MACE-MPA-0 (machine-learned potential) predicts that LaV2CoIr [Cmcm] (in the LaTi2CoIr lattice) (remark: without LO-TO splitting) has a maximum zone-center phonon frequency (no LO-TO splitting) of 224 cm⁻¹.
HSE06 predicts that LaAuZnSb2 [P3m1] has a calculated Eg (direct) of 0.198 eV, a VRH shear modulus G of 30.28 GPa, a polycrystalline Young's modulus (Hill) of 77.25 GPa, a c11 of 121.1 GPa, a c12 of 40.36 GPa and a c13 of 32.97 GPa.
vdW-DF-cx predicts that ordered Hg0.25Mg0.75Se0.75Te0.25 [P3m1] (under biaxial strain of -1.2% in the (11-20) plane) has a calculated Eg (direct) of 0.517 eV.
SevenNet-l3i5+D3(BJ) (machine-learned potential) gives Hf3TeSe2H3I3 [Cm] a compression modulus of 66 GPa.
AM05 predicts that Nb3RuCN3 [Pm] (on the lattice of Mo3RuCN3) has a DOS within ~0.2 eV of EF of 0.367 states/eV per atom.
r²SCAN predicts that TiNb6Ga [Amm2] has a formation energy from the elements of -0.11 eV atom⁻¹.
PBEsol gives Mn2FeIn [F-43m] (remark: not the ground state) a formation energy from the elements of 0.34 eV atom⁻¹.
PET-MAD-S 1.6 (machine-learned potential) gives Be2CdSe2Te [Cmc2_1] a VRH shear modulus G of 31.21 GPa, a polycrystalline Young's modulus (Hill) of 79.73 GPa, a Hill-averaged Poisson ratio of 0.277, a longitudinal sound speed in the polycrystalline material of 4.406 km/s, a polycrystalline transverse sound velocity of 2.445 km/s and a ΘD (elastic) of 289.1 K.
PBEsol gives LiZn2GaPb [I-4m2] an atomic volume of 21.0 A^3/atom.
HSE06 gives Zr2VZn [P4/mmm] (in the Ti2VZn lattice) a DOS within ~0.2 eV of EF of 0.728 states/eV per atom and an average electron speed at the Fermi level of 4.546 10⁵ m/s.
LDA predicts that SrScPO [Pmc2_1] has a mh* (harmonic average over directions) of 0.424 m_0.
r²SCAN+SOC gives Y4S [R-3m] a DOS within ~0.2 eV of EF of 1.233 states/eV per atom.